tetragonal Pt3CaB in P4mm; r²SCAN (remark: doubtful); density of states N(E) averaged over approximately EF ± 0.4 eV: 0.345 states/eV per atom
trigonal NbRb2F6 in P-3m1, O dopant on a F site, O doping level: 8.33%; r²SCAN; density of states N(E) averaged over approximately EF ± 0.4 eV: 0.593 states/eV per atom
monoclinic Ta4CN in C2/m, neutral N self-interstitial, periodic cell with 36 atoms; r²SCAN; density of states N(E) averaged over approximately EF ± 0.4 eV: 0.345 states/eV per atom
orthorhombic ZnLi3Ir2Mg2 in C222; r²SCAN; density of states N(E) averaged over approximately EF ± 0.4 eV: 0.358 states/eV per atom
tetragonal GaPd14V in P4/mmm; r2SCAN+D3(BJ)-ATM; density of states N(E) averaged over approximately EF ± 0.4 eV: 1.049 states/eV per atom
La3YGa4 in P4/mmm, neutral La vacancy (8-fold site), 32-atom cell; r2SCAN+SOC; density of states N(E) averaged over approximately EF ± 0.4 eV: 0.627 states/eV per atom
monoclinic Pt2IrRuLa8 in P2/m; r²SCAN; density of states N(E) averaged over approximately EF ± 0.4 eV: 0.934 states/eV per atom
Mg2ZrPt3 in P-3m1; vdW-DF2; density of states N(E) averaged over approximately EF ± 0.4 eV: 0.494 states/eV per atom